Simulation summary

- manganese copper selenide Mn<sub>3</sub>Cu<sub>3</sub>Se<sub>8</sub> in R-3m, no. 166, Mn<sub>Cu</sub><sup>0</sup> (4-fold site), 28-site supercell: DFT (r2SCAN) mean radial shift ⟨Δr⟩ of the defect's first neighbours (negative if inward) 0.046 Å, maximum host-atom displacement 0.056 Å
- zirconium cobalt silicide Zr<sub>2</sub>Co<sub>3</sub>Si<sub>4</sub> in P2<sub>1</sub>/c, no. 14: DFT (r2SCAN) DOS near E<sub>F</sub> (about ±0.4 eV) 0.507 states/eV per atom
- strontium lanthanum rhodium nitride SrLaRh<sub>2</sub>N<sub>2</sub> in P-4m2, no. 115, O<sub>N</sub>, 1 out of 8: DFT (r2SCAN) ΔE<sub>sub</sub> -2.2 eV
- calcium magnesium selenide Ca<sub>4</sub>MgSe<sub>5</sub> in R-3m, no. 166, V<sub>Se</sub><sup>0</sup> (site 2 of 3), 40-atom supercell, referenced to the pure elements: DFT (r2SCAN) defect formation enthalpy ΔH<sub>f</sub> 5.1 eV
- cadmium mercury telluride CdHg<sub>4</sub>Te<sub>5</sub> in I-4, no. 82, Te<sub>i</sub><sup>0</sup>, 30-site supercell: PBE0-1/3 (remark: doubtful) computed largest gap near E<sub>F</sub> 1.863 eV, computed ε(lowest unoccupied) − ε(highest occupied) 1.863 eV [experimental value: undoped Hg0.8Cd0.2Te (alloy, F-43m): band gap = 0.16 eV (298 K, optical absorption)]
- barium rhodium fluoride BaRh<sub>2</sub>F<sub>12</sub> in P-1, no. 2, sheet, 2-layer: HSE06+D3(BJ) computed electronic band gap 2.0 eV
- intermetallic V<sub>3</sub>Pd<sub>4</sub> in P6/mmm, no. 191, Pd<sub>V</sub><sup>0</sup>, 28-site supercell, μ_Pd at the Pd-rich limit: DFT (PBEsol) defect formation enthalpy ΔH<sub>f</sub> 0.0 eV
- Cs2IBr3 in Cm: hybrid DFT (HSE06) density 3.389 g/cm³, mean nearest-neighbour distance 3.104 Å, lattice parameter a 9.339 Å, unit-cell edge length b 6.902 Å, lattice parameter c 9.621 Å, conventional unit-cell parameter β 91.70 °
- Pb<sub>7</sub>S<sub>2</sub>Se<sub>3</sub>Te<sub>2</sub> in P-1, no. 2, I<sub>Se</sub> (site 1 of 2), 1 out of 6: SCAN (remark: doubtful: it includes the strain energy of another functional's geometry) ΔE<sub>sub</sub> 0.6 eV
- LiAg3Cl4 in I-42m, (100) surface, 11.6 Å film: HISS+SOC computed smallest direct gap 4.041 eV
- Mn4VPtC2 in Immm: DFT (PBEsol) bulk modulus K 318 GPa
- magnesium niobium oxide Mg<sub>3</sub>Nb<sub>2</sub>O<sub>8</sub> in C2/m, no. 12, Cl<sub>O</sub> (next to 1 Nb), 1 out of 16: TM (remark: doubtful: it includes the strain energy of another functional's geometry) ΔE<sub>sub</sub> 3.2 eV
- intermetallic MgInSnBi in P4mm, no. 99, (110) surface plane, slab thickness = 14.6 Å: MGGAC work function 4.1 eV
- intermetallic CaPdIn<sub>2</sub> in Cmcm, no. 63, (001) surface plane, slab thickness = 15.5 Å: HSE03 work function 4.1 eV
- tantalum silicide Ta<sub>3</sub>Si in P1, no. 1, Nb<sub>Ta</sub> (4-fold site), 1 out of 24: PET-OMat-S (machine-learned potential) ΔE<sub>sub</sub> 0.0 eV
- Rb<sub>4</sub>ICl<sub>7</sub> in Amm2, no. 38: DFT (r2SCAN) computed electronic band gap 2.0 eV